According to rSCAN, OZr$_{3}$ in P6$_{3}$22, hexagonal (at 20 GPa) has a DOS within ~0.2 eV of E$_{F}$ of 0.543 states/eV per atom.

At the r2SCAN+D3(BJ) level, AsLaSbY in R3m, rhombohedral shows a DOS within ~0.2 eV of E$_{F}$ of 0.101 states/eV per atom.